Computed values

ZnMg₂O₃ in No. 156, at 12 GPa by DFT (LDA) -> calculated Eg 2.11 eV
PdCo in No. 123 by PBEsol+DMFT -> highest long-lived on-site d-electron moment in the paramagnetic (PM) phase 1.843 Bohr magnetons, maximum short-time (τ = 0) d-shell moment 1.963 Bohr magnetons